First-principles data

U2Ir2In (100) in P4/mbm, #127, 3.8 Å film; PBEsol+SOC; mean density of states in a window of roughly ±0.2 eV centred on EF 2.376 states/eV per atom; maximum spin magnetic moment on a single atom 1.478 Bohr magnetons; maximum absolute local orbital moment 1.450 Bohr magnetons
VPd in P4/nmm, #129; LAK; mean density of states in a window of roughly ±0.4 eV centred on EF 0.934 states/eV per atom